Compound & Theory & Remark & Shortest distance to an Ru atom at the transition state of the lowest-barrier hop [angstrom] & Height above the topmost atom of the clean surface at the saddle point of the lowest-barrier hop [angstrom] & Bader charge at the transition state of the lowest-barrier hop [e] & Adatom local spin magnetic moment, magnitude, by Hirshfeld analysis at the saddle of the minimum-barrier hop [μ_B] \\
\hline
one adsorbed Al atom on an Ru(0001) substrate & r²SCAN+rVV10 & the program warned about an electronic state & 2.39 & 1.90 & 1.09 & 0.00 \\